Ru2In3Pb [Fmmm] was studied in DFT (r2SCAN), where its DOS within ~0.4 eV of E$_{F}$ equals 0.529 states/eV per atom. Within r2SCAN+D3(BJ), TiNb3SSe7 [P3m1] is found to have a DOS within ~0.4 eV of E$_{F}$ of 0.487 states/eV per atom. Within DFT (r2SCAN), Pb6Ge3Si5 [R3m] (on the lattice of Sn6Ge3Si5) is found to have a DOS within ~0.4 eV of E$_{F}$ of 0.184 states/eV per atom. CoCuNaSeTe [P3m1] was studied in DFT (PBEsol), where its DOS within ~0.4 eV of E$_{F}$ equals 0.836 states/eV per atom and its spin polarisation near the Fermi level equals -43.07 %. BFe$_{2}$Ni [Pnma] (under +4.5% shear between [001] and [100]) was studied in DFT-LDA, where its DOS within ~0.4 eV of E$_{F}$ equals 0.787 states/eV per atom, its spin polarisation near the Fermi level equals -27.66 % and its largest single-site spin moment (m$_{max}$) equals 2.080 μB. Ta2W9Mo [P-3m1] (+1.6% biaxial strain in the (11-20) plane) was studied in DFT (PBEsol), where its DOS within ~0.4 eV of E$_{F}$ equals 0.404 states/eV per atom, its strain-induced change in total energy equals 12.24 meV/atom and its direction-averaged in-plane stress σ$_{ip}$ (positive for tension) equals 7.736 GPa. Cu$_{3}$S$_{4}$Sb [Amm2] (chemically ordered, Imm2) was studied in hybrid DFT (HSE06) (remark: doubtful: a label or description may not fit the structure that was computed), where its DOS within ~0.4 eV of E$_{F}$ equals 0.323 states/eV per atom. AgCo [R$\bar{3}$m] (collinear AFM, moments changing sign from one (11$\bar{2}$0) plane to the next) was studied in DFT (PBEsol), where its DOS within ~0.4 eV of E$_{F}$ equals 1.578 states/eV per atom, its largest single-site spin moment (m$_{max}$) equals 1.436 μB and its total energy with respect to the ferromagnetically initialised solution equals 177.2 meV per Co atom. Within LAK, Nb4CoP [P4/mcc] is found to have a DOS within ~0.4 eV of E$_{F}$ of 0.746 states/eV per atom. HfTiTe4 [P2/c] was studied in v2-sregTM, where its DOS within ~0.4 eV of E$_{F}$ equals 0.414 states/eV per atom. NbTa$_{2}$Te$_{8}$W [Pmm2] (using the NbWRe$_{2}$Te$_{8}$ cell parameters) was studied in MS0, where its DOS within ~0.4 eV of E$_{F}$ equals 0.639 states/eV per atom. Co2Ni3Pt3Al4 [Pm] (at 5 GPa) was studied in DFT (r2SCAN), where its DOS within ~0.4 eV of E$_{F}$ equals 0.572 states/eV per atom, its spin polarisation near the Fermi level equals -29.54 % and its largest single-site spin moment (m$_{max}$) equals 1.771 μB.